{"compound": "dried amorphous SiO2, with strained, exposed Si and 1.4 free OH per nm²", "system": "I atom (in HfI4; bonded to Hf, and to Si of the surface) of reacted HfI4 (inserted into a surface Si-O bond), coverage 0.69 per nm²", "method": "r²SCAN ΔSCF on r²SCAN+rVV10 geometries", "remark": "not checked against measurements; one small patch, and a learned potential made the glass; the surface is metastable, as it has a lower form; other products may be lower", "I 3d5/2 core-level shift with respect to Hf-bound I in gaseous HfI₄ [eV]": -0.07, "initial-state term of ΔE_B(I 3d5/2) relative to I attached to Hf in HfI₄ gas [eV]": 0.50, "screening contribution to the I 3d5/2 binding energy shift with respect to I bound to Hf in gaseous HfI₄ [eV]": -0.57}
{"compound": "the reaction MoCp(CO)(NO)* → MoCp(CO)* + NO* on Mo(321)", "method": "optB88-vdW//rev-vdW-DF2", "remark": "the same calculation in rev-vdW-DF2 missed its lab check; the barrier may be far too high, as the path may not begin at the reactant's lowest pose", "reaction barrier measured from the adsorbed reactant [eV]": 0.63}
{"compound": "AlN(0001) with 75% NH₂ and 25% NH₃ on the top-layer Al sites", "system": "Al atom (bonded to 3 Cl, and to 3 N of the surface) of intact adsorbed AlCl3, coverage 1.00 × 10¹⁴ cm⁻²", "method": "PBEsol ΔSCF on r²SCAN+rVV10 geometries", "remark": "its lab check passed, but had no case like this; the slab has an unscreened polarization field; the slab's own field lowers the top's lines by roughly 0.55 eV against the substrate's; its calibration, in a metal, may not carry over", "BE(Al 2p3/2) relative to E_vac of the surface prior to adsorption (single-line experimental calibration) [eV]": 77.39}
{"compound": "low-density amorphous InGaZnO₄ (5.53 g/cm³)", "system": "O atom (bonded to 3 In and 1 Ga at 1.88 to 2.44 Å), quenched sample no. 1, free of defects", "method": "HSE06 on r²SCAN geometries", "remark": "such values missed their lab check; a learned potential made the glass", "¹⁷O quadrupolar coupling constant C_Q [MHz]": 3.34}
{"compound": "reaction C6H6* → CHCHCHCHCHCH* on Co(0001)", "method": "harmonic transition-state theory on optB88-vdW//rev-vdW-DF2", "remark": "the same calculation in rev-vdW-DF2 missed its lab check on barriers", "base-10 logarithm of the forward reaction rate constant in s⁻¹ at 200 °C": 2.4, "base-10 logarithm of the forward reaction rate constant in s⁻¹ at 300 °C": 4.1, "base-10 logarithm of the forward reaction rate constant in s⁻¹ at 400 °C": 5.3, "log10 of the reverse rate constant in s⁻¹ at 300 °C": 9.8, "common logarithm of the reaction probability per molecule striking the surface from the gas at 300 °C": -0.1}
{"compound": "the third transition state in the aqueous cleavage of the Si-O bond of Si(OSiH3)F2-OSiH3 (a cluster model of SiO2) by water", "system": "3 further explicit waters, in pure water, associative path; at this point: H transfer", "method": "ωB97M-V/SMD//B3LYP-D4", "WBI(Si–O_leaving)": 0.46, "IAO partial charge of the central Si [e]": 1.97, "q_IAO(leaving O) [e]": -0.91}
{"compound": "amorphous HfO₂ with 6.7 OH per 100 Å² of surface", "system": "reaction Hacac → acac* + H* (by O-H scission; Hacac = acetylacetone (enol)), simulation cell cross-section 1.19 nm²", "method": "optB88-vdW//r²SCAN+rVV10", "remark": "not checked against measurements; one patch of a glass that a learned potential made", "final-state energy with products adsorbed, relative to reactants at infinite separation [eV]": -1.29}
{"compound": "P42/nmc tetragonal ZrO₂, Ba on 3.12% of cation sites, compensating O vacancies on 1.56% of O sites", "system": "lattice-matched to the polar phase's (111) plane under +3% biaxial strain, own minimum-energy orientation, cation disorder from a single Zr₃₁BaO₆₃ SQS", "method": "r²SCAN", "remark": "the same calculation in r2SCAN+rVV10 missed its lab check; the tetragonal cell is distorted, and is tetragonal only on average; linear only in small fields", "average clamped static dielectric constant": 26.6, "static permittivity normal to the film at fixed strain, with its fourfold axis at about 55° to the film's normal": 25.9, "ε_min^S (static, smallest principal value)": 20.6, "middle eigenvalue of the static dielectric tensor at fixed strain": 26.8, "largest principal static relative permittivity ε^S": 32.4}
{"compound": "2H-stacked WSe₂ (P63/mmc) in which niobium substitutes for 4.17% of the tungsten atoms (impurity density 6.7×10²⁰ cm⁻³)", "system": "bulk layered host at its undoped r2SCAN+rVV10 lattice constants, regularly spaced neutral dopants, without spin-orbit effects", "method": "r²SCAN on r²SCAN+rVV10 geometries", "remark": "not checked against measurements", "doped-to-undoped band velocity ratio at the Fermi surface, corrected for supercell band folding": 0.96, "Bloch character of the unfolded band at the Fermi energy [%]": 86, "niobium admixture in the band at the Fermi energy [%]": 6.7, "projected weight of the undoped band on the atom to be replaced, at the Fermi surface [%]": 3.1}
{"compound": "an isolated pair of neutral N and Pt atoms", "system": "lowest electronic state found, spin-unrestricted", "method": "scalar-relativistic PBE0", "remark": "unlike r2SCAN's", "number of unpaired electrons (n_α − n_β) at r = 0.4 Å": 1}
{"compound": "non-crystalline In-Zn oxide of metal composition In:Zn = 1:1", "system": "O atom (bonded to 2 In and 1 Zn; 1.47 Å from the defect) at interstitial H (charge +1; as a hydroxyl; nearest metals Zn at 2.2 Å, Zn at 2.3 Å, In at 2.4 Å, Zn at 2.8 Å and In at 2.9 Å)", "method": "HSE06 on r²SCAN geometries", "remark": "such values missed their lab check; a learned potential made the glass", "¹⁷O quadrupolar coupling constant C_Q [MHz]": 3.36}
{"compound": "gas-phase dissociation Si(OH)2(OMe) → Si(OH)2 + OCH3", "method": "CCSD(T)//ωB97X-D3(BJ)", "remark": "not checked against measurements", "energy required to break the bond at T = 0 K [eV]": 2.86}
{"compound": "dissociation of Al(N(CH₃)₂)2F* into Al(N(CH₃)₂)2* and F* on Al/Rh-terminated RhAl(110)", "method": "RPBE//rev-vdW-DF2", "remark": "this method puts whole depositions too far uphill", "ΔE_rxn (species adsorbed separately) [eV]": 0.73}
{"compound": "bare Ru(0001)", "system": "reaction Ru(tmm)(CO)3 → C7H5O3Ru* + H* (by C-H scission; Ru(tmm)(CO)3 = tricarbonyl(trimethylenemethane)ruthenium) at a full inhibitor layer of acetylacetone (enol) (bound by Hacac → C5H7O2* + ½ H2; 2.5 per nm²), 1.57 nm² cell", "method": "r²SCAN+rVV10", "Bader charge on the reacting Ru atom in the transition state [e]": 0.08, "Bader charge on the reacting C atom in the transition state [e]": -0.35, "Bader charge on the reacting H atom in the transition state [e]": -0.01}
{"compound": "unsupported 6-cation-layer Hf₀.₅Zr₀.₅O₂ (100) slab cleaved from the monoclinic P21/c phase", "system": "ordered in alternate Hf and Zr planes, surface peroxide formed by adding 2 O per face to a 27 Å² cell", "method": "one-shot HSE06 on r²SCAN+rVV10 orbitals and geometries", "remark": "not checked against measurements; the k-mesh can miss a band edge", "bulk-referenced electron affinity (average of the two surfaces) [eV]": 4.50}
{"compound": "Ir", "space_group": "Fm3̄m, #225", "system": "unsupported 1.09-nm-thick nanosheet with (110) faces, made, thickness: 8 atomic layers, top-side adsorbate: ordered O at 9.5 atoms/nm², temperature: 300 K, transport direction: [001]", "method": "r²SCAN", "remark": "not checked against measurements", "ballistic-limit G/W (chemical potential shift Δμ = -0.2 eV) [G₀/nm]": 12.5, "ballistic-limit G/W (chemical potential shift Δμ = -0.1 eV) [G₀/nm]": 14.9, "ballistic-limit G/W (chemical potential shift Δμ = +0.1 eV) [G₀/nm]": 13.7, "ballistic-limit G/W (chemical potential shift Δμ = +0.2 eV) [G₀/nm]": 13.5}
{"compound": "the gas-phase dissociative ionization e⁻ + CH2SiH3 → SiH3 + CH2⁺ + 2 e⁻", "system": "parent molecule: silylmethyl radical", "method": "B2GP-PLYP-D3(BJ)//ωB97X-D3(BJ)", "remark": "not checked against measurements", "reaction threshold energy from thermochemistry at 0 K [eV]": 14.38}
{"compound": "lacunar spinel GaNb₄S₈", "system": "r²SCAN geometry", "method": "LAK", "average Fermi velocity [×10⁵ m/s]": 1.59}
{"compound": "amorphous Ta₂O₅ with 4.7 OH per 100 Å² of surface", "system": "inhibitor layer of acetic acid (bound by AcOH + OH* → C2H3O2* + H2O), simulation cell cross-section 1.27 nm²", "method": "r²SCAN+rVV10", "remark": "this method missed its lab check on layers' densities and losses; one patch of a glass that a learned potential made; the slab has a lower form", "θ_sat, until sites run out or further molecules gain over 0.9 eV less than the first [molecules per nm²]": 3.9}
{"compound": "gaseous ZnMeEt", "system": "name: ethyl(methyl)zinc", "method": "CCSD(T)//ωB97X-D3(BJ)", "remark": "not checked against measurements", "adiabatic ionization energy (AIE) [eV]": 8.52}
{"compound": "TiB2", "space_group": "P6/mmm", "system": "Ru migration by the vacancy mechanism, on Ti's site, paired with a vacancy of Ti", "method": "RPBE on r²SCAN geometries", "remark": "not checked against measurements; may not be converged with the cell's size", "E_b(solute–vacancy), with E_b > 0 for attraction [eV]": 0.72}
{"compound": "Rh", "space_group": "Fm-3m", "system": "free-standing 0.76 nm thick (100) film, 4 atomic layers, with 6.9 N atoms/nm² adsorbed in an ordered layer on the top face", "method": "r²SCAN", "N height above the topmost atom of the film [Å]": 0.67, "minimum distance between adsorbed N and its nearest Rh neighbor [Å]": 2.02}
{"compound": "gas-phase oxidative addition Ir(EtCp) + NH3 → IrH(EtCp)(NH2)", "method": "ωB97X-D3(BJ)", "Hirshfeld partial charge on the Ir atom of the first reactant [e]": 0.04, "R_N–H (reacting bond in reactant 2) [Å]": 1.01, "Mayer's bond order for the reacting nitrogen-hydrogen bond in the second-listed reactant": 1.00, "Hirshfeld (stockholder) charge of nitrogen in the second reactant [e]": -0.33}
{"compound": "reaction AlCpCl2* → AlCpCl* + Cl* on Al/Sc-terminated Al3Sc(111)", "method": "rev-vdW-DF2", "remark": "this method puts whole depositions too far uphill", "ΔE_rxn (species adsorbed separately) [eV]": -0.12}
{"compound": "SiH₄ on unpassivated, bare Cu(110)", "system": "coverage 0.93 × 10¹⁴ cm⁻², molecular state", "method": "r²SCAN+rVV10", "remark": "at best metastable, as a reacted form is lower in r2SCAN+rVV10", "minimum Si-Cu distance between adsorbate Si and surface Cu [Å]": 2.33, "minimum H-Cu distance between adsorbate H and surface Cu [Å]": 1.59, "largest-magnitude change in Si-H bond length on adsorption (signed) [Å]": 0.217}
{"compound": "2×1-reconstructed Si(100) with both atoms of each dimer terminated by one H apiece", "system": "reaction Si-H* + Si2Cl6 → Si-Si(SiCl3)Cl2* + HCl, 10 Pa gas pressure, 1.18 nm² cell", "method": "transition-state theory on ωB97M-V//r²SCAN+rVV10", "remark": "r2SCAN+rVV10 missed its lab check on sticking probabilities; with estimated vibrations", "base-10 logarithm of the unimolecular rate constant from the adsorbed state in s⁻¹ at 250 °C": -6.9}
{"compound": "reaction TiCp(NH)* → Ti(NH)* + (Cp)* on N/Ti-terminated TiN(100)", "method": "harmonic transition-state theory on RPBE//rev-vdW-DF2", "base-10 logarithm of the forward reaction rate constant in s⁻¹ at 200 °C": -11.9, "base-10 logarithm of the forward reaction rate constant in s⁻¹ at 300 °C": -7.5, "base-10 logarithm of the forward reaction rate constant in s⁻¹ at 400 °C": -4.3, "log10 of the reverse rate coefficient in s⁻¹ per surface site at 300 °C, for unit coverages of the reacting species": 10.9}
{"compound": "threefold-coordinated Ge with two Si and one Ge neighbours and an unpaired dangling bond, near SiO₂ on relaxed Si₀.₂₅Ge₀.₇₅(001)", "system": "0.9 Å into the Si0.25Ge0.75 from interface 1, total charge +1, reaction: Ge-H + H in a bond of the channel → bare Ge + H2", "method": "HSE06", "remark": "one path at one site in one model; this method missed its lab check", "forward energy barrier [eV]": 1.11, "reverse barrier [eV]": 0.44, "energy of the final state relative to the initial state [eV]": 0.67}
{"compound": "hexagonal SiC (4H, P6₃mc) with 3.0×10²¹ N atoms/cm³ occupying 6.25% of the C positions", "system": "periodic supercell, dopant charge state q = 0, k site next to 4 Si, undoped r2SCAN cell parameters, site point group 3m, SOC not included", "method": "HSE06 on r²SCAN geometries", "remark": "this method missed its lab check; another form is close in energy, and other methods may prefer it", "optical effective mass along the c axis (undoped host, rigid bands, same electron concentration) [m0]": 1.37, "optical effective mass normal to c of the undoped host at the same electron density in the rigid-band approximation [m0]": 0.377}
{"compound": "Ca-site-substituted CaTiO₃ in the perovskite structure (1 Mg per 8 f.u.)", "system": "stress-free, space group Pm, pseudocubic axes a ≤ b ≤ c, single domain at 0 K and fixed strain", "method": "GGA-PBEsol", "remark": "the same calculation in r2SCAN+rVV10 missed its lab check; the cell is polar, so this may be a frozen ferroelectric's response; r2SCAN+rVV10 overestimates undoped CaTiO3's permittivity", "smallest principal static dielectric constant ε_s,min": 69.5, "principal static dielectric constant ε_2 (ε_1 ≤ ε_2 ≤ ε_3)": 207, "largest principal static dielectric constant": 236}
{"compound": "NiF2(110)", "system": "reaction Ni(hfac)* + F* → Ni vacancy + NiF(hfac)(g) at a top Ni atom (originally bonded to 5 F), 1.20 nm² cell", "method": "RPBE//r²SCAN+rVV10", "remark": "not checked against measurements", "energy cost of releasing the etch product from the surface into the gas phase [eV]": 1.51}
{"compound": "MoCl₅(ads) on β-Si₃N₄(0001), surface termination 6.0 OH/nm² + 6.0 NH/nm²", "system": "coverage 0.67 × 10¹⁴ cm⁻², molecular state", "method": "HSE06-D3//r²SCAN+rVV10", "remark": "not checked against measurements; the surface is metastable, as it has a lower form; a bond of the surface opens", "adsorption energy (negative if bound) [eV]": -1.60}